(101)-oriented ScMn2Ga5 surface in I4/mmm, terminated by a half layer of Ga over Ga and Mn by r²SCAN => Ga surface-atom displacement along the outward normal, referenced to the slab center -0.08 Å